DFT results

r²SCAN predicts that Be on Al's site next to C on N's site in wurtzite AlN (P63mc) (charge 0) (remark: such values missed their lab check) has an initial-state N 1s binding-energy shift from the perfect crystal (mean over 3 atoms 2.2 Å from the defect's centre) of 0.00 eV, an initial-state N 1s binding-energy shift from the perfect crystal (one atom 3.3 Å from the defect's centre) of -0.08 eV, an initial-state N 1s binding-energy shift from the perfect crystal (one atom 3.9 Å from the defect's centre) of 0.03 eV and an initial-state N 1s binding-energy shift from the perfect crystal (mean over 3 atoms 4.0 Å from the defect's centre) of 0.22 eV.

r²SCAN predicts that Be on B's site next to a vacancy of N in h-BN (P63/mmc) (at the measured lattice, charge 0) (remark: such values missed their lab check) has an initial-state N 1s binding-energy shift from the perfect crystal (mean over 2 atoms 2.0 Å from the defect's centre) of -1.31 eV, an initial-state N 1s binding-energy shift from the perfect crystal (mean over 2 atoms 2.5 Å from the defect's centre) of 0.39 eV, an initial-state N 1s binding-energy shift from the perfect crystal (mean over 2 atoms 3.1 Å from the defect's centre) of 0.44 eV, an initial-state N 1s binding-energy shift from the perfect crystal (one atom 3.4 Å from the defect's centre) of 0.02 eV and an initial-state N 1s binding-energy shift from the perfect crystal (one atom 3.7 Å from the defect's centre) of -0.34 eV.